Computed values

Task: estimate the AMSET without the carriers' screening of phonons (r²SCAN's bands fitted to HSE06's, with spin-orbit coupling) result for MgCd2ZnSe4 (space group I-4).
Answer: AMSET-calculated electron mobility μe at 600 K 105 cm²/(V s), AMSET power factor at 600 K and optimal electron doping 3.6 μW/(cm K²), thermoelectric power from AMSET for 10¹⁹ electrons/cm³ at 600 K -165 uV/K, maximum n-type thermoelectric figure of merit at 600 K for an assumed κL 0.18, second-best-axis μn at 600 K computed with AMSET 103 cm²/(V s) and polar optical phonon scattering rate of electrons in the pure crystal at 600 K 97.2 per ps